Calculated properties

AlTaO₄ (Pc) was studied in DFT (PBE), where its total-energy difference E − E_P2/c equals 35.35 meV atom⁻¹.